Computed values

formula & case & functional & remark & result \\
\hline
GaN(0001), with H on three in four of the top Ga atoms & surface Ga atom (bonded to H and 3 N; level with the surface's top heavy atom; one of 9 alike) & r2SCAN+rVV10 & the slab has an unscreened polarization field & bond length d(Ga-H) 1.55 Å; minimum Ga–N bond length 1.96 Å; length of the longest gallium–nitrogen bond 1.99 Å \\
clean amorphous InGaZnO$_4$ surface & surface Ga atom (bonded to H and 3 O; 1.9 Å below the adsorbate-free surface's top heavy atom) beside reacted SiH3(NMe2) (split into C2H8NSi (on O and Zn) and H (on Ga)), θ = 0.86 nm⁻² & r2SCAN+rVV10 & one small patch, and a learned potential made the glass; other products may be lower & bond length d(Ga-H) 1.53 Å; minimum Ga–O bond length 1.84 Å; length of the longest gallium–oxygen bond 1.91 Å \\